Within DFT-PBEsol, the (101) surface of Na4SSe in P4/mmm (3.8-Å-thick slab) is found to have an ionization energy of 3.95 eV.

The (001) surface of Zr in Fm-3m (11.3 Å film) was studied in DFT-PBE, where its density of states within about 0.2 eV of the Fermi level equals 1.839 states/eV per atom.

Neutral S_Sn (site 3 of 5) in CdSn5S6 in Pm (pure-element reservoirs, 24-atom supercell) was studied in rVV10, where its formation energy equals 1.86 eV.

The (010) surface of Pb3Sn2Se2Te3 in Imm2 (12.5-Å-thick slab) was studied in SCAN, where its electron affinity equals 3.53 eV.

Within DFT-PBEsol, SnSiGeN4 in P21/m is found to have an electron effective mass of 0.28 electron masses.

Within PET-OMAD-S (machine-learned potential), the (010) surface of HgP4 in P2_1/c (7.8-Å-thick slab) is found to have a surface energy of 0.66 J/m².

P_Se (site 2 of 4) in Hf3ZrSe8 in P2/m (1 in every 16 substituted) was studied in DFT (LDA) (remark: doubtful: it includes the strain energy of another functional's geometry), where its substitution energy equals 1.72 eV.

The (11-20) surface of Pb2SnS2Se in P3m1 (8.5-Å-thick slab) was studied in DFT-PBE, where its mean distance to the nearest neighbour equals 2.727 Å, its distance between the film's outermost nuclei equals 6.590 Å and its shortest distance between two atoms equals 2.633 Å.